{"formula": "W_Ni substitutional defect at the (101) twin boundary in MnP-type NiSi", "case": "substitutional at the most compressed Ni site, one solute per 1.01 nm²", "xc": "r²SCAN", "remark": "not checked against measurements", "impurity segregation energy with respect to a substitutional lattice site in bulk NiSi (negative if bound) [eV]": 0.85}